## Mg2Al in P63/mmc, #194
DFT (LDA) results
volume per atom: 20.0 Å^3/atom

## GeSi3C4 in P-4m2
PET-OMat-S (machine-learned potential) results
volume per atom: 10.9 Å^3/atom

## MgGa2PbN4 in I-42m, #121
DFT (LDA) results
volume per atom: 12.7 Å^3/atom

## Zn4SSe2Te in Amm2, #38
PET-OMat-S+D3(BJ) (machine-learned potential) results
volume per atom: 23.2 Å^3/atom